Sc3CoNiPt in I4/mmm was studied in PET-OMat-S (machine-learned potential), where its enthalpy of formation equals -0.7 eV per atom.

SnGe$_5$C$_2$ in R3m ((0001) biaxial strain, ε = +0.75%) was studied in DFT (r2SCAN), where its V/N equals 19 Å³/atom.